DFT results

hybrid DFT (HSE06) run on half-Heusler HfRhSb [F-43m], (100) surface, ending in half a plane of Rh over HfSb, from the bulk band edges finished: E_vac − E_VBM = 4.34 eV
DFT (r2SCAN) run on SrCu2(SeO3)2Cl2 [P2_1], (100) surface plane, terminated by O over SrSeCl, from the bulk band edges finished: E_vac − E_VBM = 6.88 eV
hybrid DFT (HSE06) run on PtSnTe [P2_13], (110) surface plane, terminated by Pt2SnTe over 2 Sn, from the bulk band edges finished: E_vac − E_VBM = 4.66 eV
DFT (r2SCAN) run on La2O2(CN2) [P-3m1], (01-11) surface plane, terminated by O over N, from the bulk band edges finished: E_vac − E_VBM = 5.38 eV